{"compound": "V5Ru4Ir", "space_group": "P4/mmm", "method": "r2SCAN", "magnetic moment per atom [μB/atom]": 0.18}
{"compound": "Pu3ScK4O12", "space_group": "Im-3m, no. 229", "method": "r2SCAN", "magnetic moment per atom [μB/atom]": 0.35}